DFT results

Compound & Symmetry & Functional & Elastic constant C44 [GPa] & Poisson's ratio (Hill average) & Longitudinal speed of sound in a polycrystal [km/s] & Transverse speed of sound in a polycrystal [km/s] & Elastic Debye temperature [K] \\
\hline
C$_2$CdZnZr$_4$ & P$\bar{6}$m2 & PET-MAD-S 1.6 (machine-learned potential) & 28.83 & 0.288 & 5.135 & 2.803 & 357.6 \\